DFT results

crystal  system  method  remark  result
corundum (Al₂O₃)  interstitial Rh atom (Rhᵢ), charge +1, spin 1, about S6 symmetry, nucleus: O with 4 Al at 1.85 to 1.98 Å, 4.66 Å from the atom with the most spin, mean of 6 alike  r2SCAN on HSE06 geometries  in a test radical the isotropic part was over 25% off the all-electron value  isotropic hyperfine parameter a for ¹⁷O -1.61 MHz; ¹⁷O anisotropic HFCC A_aniso (A∥ = A_iso + 2A_aniso) -0.32 MHz
ferroelectric orthorhombic HfO₂  Al–Sc defect pair (AlHf–ScHf), charge -1, spin 1/2, about C1 symmetry, nucleus: O with 1 Al at 1.99 Å and 2 Hf at 2.05 to 2.17 Å, 2.32 Å from the atom with the most spin  DD-PBE0 on HSE06 geometries  this charge is never the stable one; the electron may be partly the host's own  isotropic hyperfine parameter a for ¹⁷O -41.3 MHz; ¹⁷O anisotropic HFCC A_aniso (A∥ = A_iso + 2A_aniso) -33.3 MHz; ¹⁷O CQ -2.30 MHz; net spin within the atom's Voronoi cell 0.199 electrons